Simulation summary

| Crystal | Symmetry | System | Theory | Result |
|---|---|---|---|---|
| monoclinic Mg5ZnO6 | C2/m | +2% biaxial strain in the (001) plane | rigid-ion Morse (force field) | E(ε) − E(0) 7.875 meV/atom; mean in-plane normal stress in the tension-positive convention 6.478 GPa |
| monoclinic In3Cu5O4 | P2 | - | DFT-r2SCAN | cell length a 4.522 Å; lattice constant b 7.268 Å; cell parameter along the c axis 6.077 Å; ρ_calc 6.100 g/cm^3; mean nearest-neighbour (NN) spacing 1.954 Å; β (conventional cell) 98.18 deg |
| monoclinic FeNi4 | C2/m | -0.8% uniaxial strain along [100] | EAM (force field) | E(ε) − E(0) 0.614 meV/atom; stress along the uniaxial loading direction (positive for tension) -2.399 GPa |
| hexagonal MnNiP | P-62m | +3% biaxial strain in the (0001) plane, other dimensions held | DFT (LDA) | electronic density of states near the Fermi level (within about 0.2 eV) 0.675 states/eV per atom; spin polarisation in the vicinity of the Fermi level -65.66 %; maximum site-projected spin moment 2.168 μB; E(ε) − E(0) 28.67 meV/atom; mean in-plane normal stress in the tension-positive convention 13.73 GPa |